Computed values

Crystal & Case & Theory & Mean bond length from Cr to the ligand's phosphoryl O [Å] & Mean bond length from Cr to water [Å] & Number of hydrogen bonds donated to the outer waters & Number of hydrogen bonds accepted from the outer waters \\
\hline
aqueous [Cr(C$_{2}$H$_{4}$O$_{7}$P$_{2}$)(H$_{2}$O)$_{4}$]⁻ ion & octahedral, quartet, ligand bound by 2 phosphoryl O, protonated at alcohol O; ligand, in any protonation state: 1-hydroxyethane-1,1-diphosphonate & B3LYP-D4/C-PCM with 12 explicit outer waters & 1.939 & 2.037 & 7 & 9 \\